DFT results

PBE gives YLaN2 in P4/mmm (remark: doubtful) a density of states N(E) averaged over approximately E$_F$ ± 0.2 eV of 0.101 states/eV per atom.
PBEsol predicts that Hf$_2$ZrC$_3$ in #164 has a density of states N(E) averaged over approximately E$_F$ ± 0.2 eV of 0.145 states/eV per atom.